Simulation summary

Q: What does r²SCAN give for an In atom (bonded to 6 O; 3.34 Å from the defect) at an O vacancy holding one H (charge -1; as H on metal; the missing O was bonded to 3 In; nearest metals In at 2.1 Å, In at 2.2 Å, In at 2.3 Å, In at 2.6 Å and In at 3.6 Å) in amorphous mixed oxide of indium, gallium and zinc in the atomic proportions 10:1:1 (remark: not checked against measurements; a learned potential made the glass; it may ionize in a larger cell; metals trap two of the electrons, and in HSE06 such forms are almost never as stable as charge +1; without the cell's charged background, about 0.2 eV higher per unit of positive charge; with the core hole its sign may differ)?
A: The ΔEB(In 1s, initial state) with respect to the pristine-film In average is -0.13 eV and the defect-induced initial-state shift in the In 1s binding energy of the same atom is 0.14 eV.

Task: estimate the ωB97X-D3(BJ) result for gaseous GeMeBr3⁻ (doublet, anion of: tribromo(methyl)germane).
Answer: vibrational zero-point energy 1.057 eV, lowest harmonic vibrational wavenumber 25 cm-1 and maximum harmonic wavenumber ν̃_max 3177 cm-1

Task: estimate the r²SCAN result for Mg_i at the 30° Shockley partial in cubic Si (space group #227) (Burgers vector 1/6⟨112⟩, line along ⟨110⟩, glide plane (111), core structure: glide set, with its core atoms paired along the line, one defect per 15.4 Å of line) (remark: this method missed its lab check).
Answer: binding energy to the dislocation (positive = attractive) for a mid-gap Fermi level, charge state +1 at the core and +2 in the bulk 1.08 eV, binding energy to the dislocation in charge state +2 (positive = attractive) 0.98 eV and binding energy to the dislocation in charge state +1 (positive = attractive) 1.27 eV

Q: What does PBE0-D3(BJ)//ωB97X-D3(BJ) give for the gas-phase dissociative ionization e⁻ + HfEtCl3 → HfCl3 + C2H5⁺ + 2 e⁻ (remark: not checked against measurements)?
A: The thermodynamic threshold (T = 0 K) is 11.26 eV.